Simulation summary

ordered CdSe0.25S0.75 in P-43m; LDA; energy of mixing from CdS and CdSe in the F-43m structure: 3.886 meV/atom